Calculated properties

[DFT (r2SCAN)] manganese chromite [F-43m], neutral manganese vacancy (site 2 of 2), 28-atom host supercell, chemical potentials taken from the elemental phases: defect formation energy = 4.4 eV
[DFT-PBEsol] Sn3Ge3Si4 [Cm], neutral Si-on-Ge antisite (next to 1 Ge and 3 Si), 30-atom cell, from the pure elements (remark: doubtful): defect formation energy = 0.1 eV
[revPBE+D3(BJ)] AuCsBr3 perovskite [I4/mmm], neutral gold vacancy (4-fold site), 30-atom host supercell, chemical potentials taken from the elemental phases (remark: doubtful: it includes the strain energy of another functional's geometry): defect formation energy = 0.8 eV
[DFT (LDA)] bismuth oxyselenide [I4/mmm], neutral bismuth vacancy, 25-atom host supercell, chemical potentials taken from the elemental phases (remark: doubtful: it includes the strain energy of another functional's geometry): defect formation energy = 4.6 eV
[PET-OMat-S+D3(BJ) (machine-learned potential)] ZnMgCl4 [P2/m], neutral chlorine vacancy (next to 1 Mg and 2 Zn), 24-atom host supercell, chemical potentials taken from the elemental phases: defect formation energy = 4.2 eV
[DFT-PBE] WReO6 [P4/mmm], neutral Re vacancy, 32-atom cell, from the pure elements: defect formation energy = 12.6 eV
[DFT (r2SCAN)] LiB4Ge [Pmmm], neutral lithium-on-germanium antisite, 24-atom host supercell, chemical potentials taken from the elemental phases (remark: doubtful: it includes the strain energy of another functional's geometry): defect formation energy = -2.1 eV
[MACE-MPA-0 (machine-learned potential)] 4H-zinc sulfide, neutral sulfur vacancy (site 2 of 2), -1.5% biaxial (0001) strain, 32-atom supercell, Zn-rich conditions: defect formation energy = 1.9 eV
[DFT (r2SCAN)] Ga5P3AsSb [Cm], neutral P vacancy (site 2 of 3), 30-atom cell, from the pure elements: defect formation energy = 3.8 eV
[vdW-DF] Li5CuCl6 [P3m1], neutral Li vacancy (site 3 of 5), 36-atom cell, from the pure elements (remark: doubtful: it includes the strain energy of another functional's geometry): defect formation energy = 3.6 eV
[r2SCAN+rVV10] orthorhombic ruthenium diboride, neutral boron-on-ruthenium antisite, Ru-rich environment, 24 atoms per supercell (remark: doubtful: it includes the strain energy of another functional's geometry): defect formation energy = 4.9 eV
[r2SCAN+SOC] Zn4HgCd3Se8 [R3m], neutral cadmium self-interstitial, 32-atom host supercell, chemical potentials taken from the elemental phases (remark: doubtful: it includes the strain energy of another functional's geometry): defect formation energy = 1.2 eV
[DFT-PBE] InGa2Al2Sb5 [Cm], neutral In-on-Al antisite (site 1 of 2), 30-atom cell, from the pure elements: defect formation energy = 0.1 eV
[DFT-PBEsol] Ti3HfO8 [Cmmm], neutral oxygen vacancy (site 1 of 3), 24-atom host supercell, chemical potentials taken from the elemental phases: defect formation energy = 5.2 eV
[PET-OMat-S (machine-learned potential)] In2NAs [R3m], neutral hydrogen interstitial, -2% biaxial strain in the (0001) plane of the ordered structure, 28-atom supercell, referenced to the pure elements: defect formation energy = -0.2 eV
[DFT (LDA)] ZrSiO4 [I41/amd], neutral Si-on-Zr antisite, 36-atom cell, from the pure elements (remark: doubtful): defect formation energy = 6.8 eV